Computed values

La2MgNiO6 in C2/m by r2SCAN+U+rVV10 -> calculated smallest valence-to-conduction band separation at the same k-point 1.75 eV
MgHgSeS in P3m1 by r2SCAN+rVV10 -> lattice thermal conductivity along the a axis at 300 K from the Boltzmann transport equation with r2SCAN 2.36 W/m·K, κL along b at 300 K (r2SCAN, phonon BTE) 2.36 W/m·K, c-axis κ_lat at 300 K from first-principles Boltzmann transport (r²SCAN) 1.32 W/m·K, cutoff MFP giving half of the total lattice thermal conductivity at 300 K by the BTE with the r2SCAN meta-GGA 11.0 nm, average lattice thermal conductivity κL at 300 K without isotope scattering (Boltzmann transport equation, r2SCAN) 2.04 W/m·K, four-phonon scattering fraction for heat-carrying modes at 300 K from the Boltzmann transport equation with r2SCAN 34.2 %
Cr8O21 in P-1 by r2SCAN with the gap of HSE06, with independent particles -> film extinction coefficient at 365 nm 0.62, n (film, λ = 365 nm) 2.64
CsNd3Se4 in P63/mmc by r2SCAN+rVV10 -> average volume per atom 30 Å^3/atom
Ti2Si in I4/mcm, (3 2 1) slab by PBEsol -> surface formation energy 2.6 J m⁻²
Cs2Te3 in Cmc21 by r2SCAN -> formation energy per atom -0.9 eV atom⁻¹
Zr2Co2Pb in Cmmm by r2SCAN -> current spin polarisation (positive for majority spin) 0.00 %, minimum plasma energy ħω_p over all directions 2.06 eV, plasma frequency maximized over polarization directions 4.12 eV, ρ × λ 17.3 10⁻¹⁶ Ω m², minimum ρλ over the transport axes 10.9 10⁻¹⁶ Ω m², highest ρλ among the transport axes 35.7 10⁻¹⁶ Ω m²
Y3Cu5 in Cmcm by r2SCAN -> average volume per atom 19 Å^3/atom
antiperovskite Fe3RhN in Pm-3m by r2SCAN -> density 8.36 g/cm^3, energy above the convex hull of competing phases 42 meV atom⁻¹, cohesion energy 4.98 eV atom⁻¹, total DOS at the Fermi energy 0.61 per eV per atom
Sc2IrGa in Fm-3m by r2SCAN -> bulk modulus B0 129 GPa
CsMoO2F3 in Imma, (0 1 1) slab by r2SCAN -> surface formation energy 0.1 J m⁻²
Fe6Co in R-3m, (10-10) slab by r2SCAN -> surface formation energy 2.7 J m⁻²
CaSc2O4 in Pnma by r2SCAN0, of the electrons alone, at long wavelengths -> double refraction 0.060, real part of the refractive index 1.935
K3Y(BO3)2 in Pnnm by r2SCAN -> net spin moment 0.0 μ_B/atom
rocksalt MnO in Fm-3m by HSE06 with independent particles, at long wavelengths -> HSE06 independent-particle birefringence in the long-wavelength limit 0.005, static refractive index (HSE06, independent-particle approximation) 2.04 [measured: refractive index 2.16 (manganosite, at 589 nm)]
CaTeO3 in R-3 by Boltzmann equation in r2SCAN -> r2SCAN BTE coherent share of κ_lat at 300 K 22.45 %, κph anisotropy ratio (max/min, 300 K, r2SCAN-BTE) 1.17, worst-direction phonon thermal conductivity kph at 300 K (Boltzmann transport, r2SCAN) 1.72 W/m·K, average phonon linewidth-to-frequency ratio at 300 K from the Boltzmann transport equation with r2SCAN 3.20 %, lattice thermal conductivity (κxx + κyy + κzz)/3 at 300 K in r2SCAN 1.82 W/m·K